Calculated properties

[rev-vdW-DF2] MgSiO3 (No. 51): mean electron mass = 0.42 m_e